Cs4Cl3Br (Cmmm), substitutional Se on the Cl site (site 2 of 2), site fraction 1/12 by WC (remark: doubtful: it includes the strain energy of another functional's geometry) -> substitution energy E_sub 3.67 eV
CrIr5 (P4/mmm), Ru substituting for Ir (site 2 of 3), 1 in 45 by HSE06 hybrid DFT -> substitution energy E_sub -0.06 eV
Cd7Se5Te2 (R3m), substitutional Hg on the Cd site (site 7 of 7), site fraction 1/21 by HSE06 hybrid DFT (remark: doubtful: it includes the strain energy of another functional's geometry) -> substitution energy E_sub 0.85 eV
YSi2 (P6/mmm), Sb substituting for Y, 1 in 8 by GGA-PBEsol (remark: doubtful) -> substitution energy E_sub 4.10 eV
h-TiAl2, substitutional Mn on the Al site (site 1 of 3), site fraction 1/24 by SevenNet-l3i5 (machine-learned potential) -> substitution energy E_sub 0.51 eV
NbRuNiAl (I-4m2), Co substituting for Ru, 1 in 8 by SOGGA11 (remark: doubtful: it includes the strain energy of another functional's geometry) -> substitution energy E_sub 0.46 eV
ZrMoSe3Te (P3m1), substitutional S on the Se site (site 3 of 3), site fraction 1/12 by HSE06 hybrid DFT (remark: doubtful: it includes the strain energy of another functional's geometry) -> substitution energy E_sub -0.44 eV
InAl5As3Sb3 (P3m1), Si substituting for Sb (site 3 of 3), 1 in 9 by DFT-LDA (remark: doubtful) -> substitution energy E_sub 0.78 eV
MgCdHgTe3 (Cm), substitutional Cu on the Hg site, site fraction 1/6 by HSE06 hybrid DFT (remark: doubtful: it includes the strain energy of another functional's geometry) -> substitution energy E_sub 1.07 eV
NaLiPo (P4/nmm), substitutional Sb on the Po site, site fraction 1/8 by AM05 (remark: doubtful: it includes the strain energy of another functional's geometry) -> substitution energy E_sub 1.64 eV
stannite-type Cu2HgGeS4, substitutional Ti on the Hg site, site fraction 1/5 by SOGGA (remark: doubtful: it includes the strain energy of another functional's geometry) -> substitution energy E_sub -1.32 eV
Y6In2C (Fm-3m), substitutional N on the C site, site fraction 1/4 by r2SCAN+SOC (remark: doubtful: it includes the strain energy of another functional's geometry) -> substitution energy E_sub -1.91 eV
Rh3Ge2 (P-3m1), substitutional Al on the Ge site, site fraction 1/12 by r2SCAN meta-GGA -> substitution energy E_sub -0.61 eV
GeSe2 (C2/m), substitutional Bi on the Se site, site fraction 1/24 by HSE06+D3(BJ) (remark: doubtful: it relaxed to a cell whose proportions differ from the given one's by over 8%) -> substitution energy E_sub 1.75 eV
15R-ZnS, substitutional Ag on the Zn site (site 4 of 5), site fraction 1/15 by HSE06 hybrid DFT (remark: doubtful: it includes the strain energy of another functional's geometry) -> substitution energy E_sub 2.97 eV
Rh4SiP (R-3m), substitutional Sb on the P site, site fraction 1/4 by PET-OMat-S (machine-learned potential) -> substitution energy E_sub 2.02 eV
GeTe2 (I-4), substitutional Ga on the Ge site, site fraction 1/10 by vdW-DF3-opt1 (remark: doubtful: it includes the strain energy of another functional's geometry) -> substitution energy E_sub -0.65 eV
h-LiMnBO3, substitutional Zn on the Li site, site fraction 1/6 by BEEF-vdW (remark: not the ground state) -> substitution energy E_sub 3.85 eV
sodalite-type Ca4Al6O13, substitutional In on the Ca site, site fraction 1/8 by r2SCAN meta-GGA -> substitution energy E_sub 4.64 eV
In2GaPAs2 (P1), substitutional Ge on the P site, site fraction 1/6 by r2SCAN+SOC (remark: doubtful: it includes the strain energy of another functional's geometry) -> substitution energy E_sub 1.52 eV
BeP2 (C2/c), substitutional Au on the P site (site 4 of 5), site fraction 1/32 by vdW-DF3-opt1 (remark: doubtful: it includes the strain energy of another functional's geometry) -> substitution energy E_sub 1.48 eV
IrMoO5 (Amm2), substitutional Ta on the Ir site, site fraction 1/4 by DFT-LDA (remark: doubtful: it includes the strain energy of another functional's geometry) -> substitution energy E_sub -7.68 eV
MgPt3 (Cmmm), substitutional Cd on the Mg site, site fraction 1/8 by MACE-MPA-0 (machine-learned potential) -> substitution energy E_sub 1.38 eV
Zr2InAl (P4/mmm), Zn substituting for Al, 1 in 8 by GGA-PBEsol -> substitution energy E_sub 0.44 eV